{"formula": "Hf5Te4Se4", "sg": "C2/m", "xc": "vdW-DF2", "density of states within about 0.4 eV of the Fermi energy [states/eV per atom]": 0.457}
{"formula": "Mn14FeCo", "sg": "P4/mmm", "xc": "r2SCAN", "remark": "doubtful", "density of states within about 0.4 eV of the Fermi energy [states/eV per atom]": 0.601, "near-E_F spin polarization [%]": -61.12, "largest on-site spin moment [μ_B]": 4.041}
{"formula": "Pt5PdSe12", "sg": "C2/m", "case": "neutral Pt vacancy (site 2 of 3), 36-atom cell", "xc": "HSE06+D3(BJ)", "density of states within about 0.4 eV of the Fermi energy [states/eV per atom]": 0.085}
{"formula": "HfPt4Se9Te", "sg": "P3m1", "case": "neutral Te-on-Se antisite (site 4 of 9), 45-atom cell", "xc": "r2SCAN", "density of states within about 0.4 eV of the Fermi energy [states/eV per atom]": 0.215}
{"formula": "NbVP", "sg": "P31m", "xc": "LDA", "density of states within about 0.4 eV of the Fermi energy [states/eV per atom]": 0.645}
{"formula": "Au2CuSn3", "sg": "P312", "xc": "r2SCAN+SOC", "density of states within about 0.4 eV of the Fermi energy [states/eV per atom]": 0.361}
{"formula": "beta-Nb2C", "sg": "P-31m", "case": "Ti substituting for Nb, 1 in 18", "xc": "r2SCAN", "density of states within about 0.4 eV of the Fermi energy [states/eV per atom]": 0.489}
{"formula": "BaMg3Ga2", "sg": "P-1", "case": "neutral Mg vacancy (next to 4 Ga and 5 Mg), simulation box of 36 atoms", "xc": "HSE06", "density of states within about 0.4 eV of the Fermi energy [states/eV per atom]": 0.434}
{"formula": "chi-WCo3", "case": "W-site Ti, sublattice concentration 1/6", "xc": "r2SCAN", "density of states within about 0.4 eV of the Fermi energy [states/eV per atom]": 0.580, "near-E_F spin polarization [%]": -10.25, "total spin magnetic moment of the cell [μ_B]": 8.167, "largest on-site spin moment [μ_B]": 0.698}
{"formula": "Ag3SiTe4", "sg": "I-42m", "case": "I substituting for Te, 1 in 16", "xc": "OFR2", "density of states within about 0.4 eV of the Fermi energy [states/eV per atom]": 0.468}
{"formula": "Ba3FeSn2O9", "sg": "P-3m1", "case": "neutral Ba vacancy (site 1 of 2), simulation box of 30 atoms", "xc": "HSE06", "density of states within about 0.4 eV of the Fermi energy [states/eV per atom]": 0.127, "near-E_F spin polarization [%]": -3.46, "total spin magnetic moment of the cell [μ_B]": 6.377, "largest on-site spin moment [μ_B]": 3.175}
{"formula": "cubic Laves phase PuRu2", "xc": "BEEF-vdW", "remark": "doubtful", "density of states within about 0.4 eV of the Fermi energy [states/eV per atom]": 2.186, "near-E_F spin polarization [%]": 61.11, "largest on-site spin moment [μ_B]": 4.978}
{"formula": "TiRu3RhAl3", "sg": "P4mm", "case": "Hf substituting for Ti, 1 in 4", "xc": "HSE06", "density of states within about 0.4 eV of the Fermi energy [states/eV per atom]": 0.331}
{"formula": "ScPtGaAl", "sg": "Cmc21", "case": "Al-site Cd, sublattice concentration 1/8", "xc": "HSE06", "density of states within about 0.4 eV of the Fermi energy [states/eV per atom]": 0.336}
{"formula": "MgSc2Al9", "sg": "P4/mmm", "case": "neutral Mg-on-Sc antisite, simulation box of 48 atoms", "xc": "LDA", "density of states within about 0.4 eV of the Fermi energy [states/eV per atom]": 0.378}
{"formula": "Mo3Cr", "sg": "P4/mmm", "xc": "r2SCAN", "density of states within about 0.4 eV of the Fermi energy [states/eV per atom]": 0.653}
{"formula": "NbWS3Te", "sg": "Pm", "case": "neutral Nb-on-W antisite, simulation box of 36 atoms", "xc": "rVV10", "density of states within about 0.4 eV of the Fermi energy [states/eV per atom]": 0.567}
{"formula": "AuAg5Zn6", "sg": "Cmmm", "case": "Zn-site Ga (next to 6 Ag and 2 Au), sublattice concentration 1/18", "xc": "HSE06", "density of states within about 0.4 eV of the Fermi energy [states/eV per atom]": 0.212}
{"formula": "Mo4Cr", "sg": "I4/m", "case": "neutral Mo vacancy, 25-atom cell", "xc": "TM", "density of states within about 0.4 eV of the Fermi energy [states/eV per atom]": 0.717}
{"formula": "Nb2V3W3", "sg": "Cmmm", "xc": "r2SCAN+SOC", "density of states within about 0.4 eV of the Fermi energy [states/eV per atom]": 1.053, "enthalpy of mixing ΔH_mix from the Cmmm end members V5W3 and Nb5W3 [meV/atom]": 41.77}
{"formula": "TiTa2Nb3C3", "sg": "R3", "xc": "LDA", "density of states within about 0.4 eV of the Fermi energy [states/eV per atom]": 0.582}
{"formula": "Ta2RuCN2", "sg": "Pm", "xc": "HSE06", "density of states within about 0.4 eV of the Fermi energy [states/eV per atom]": 0.332}
{"formula": "Ti2CSi MAX phase", "xc": "r2SCAN+D3(BJ)-ATM", "density of states within about 0.4 eV of the Fermi energy [states/eV per atom]": 0.362}
{"formula": "Hf5NbN6", "sg": "P-6m2", "xc": "PBEsol", "density of states within about 0.4 eV of the Fermi energy [states/eV per atom]": 0.265}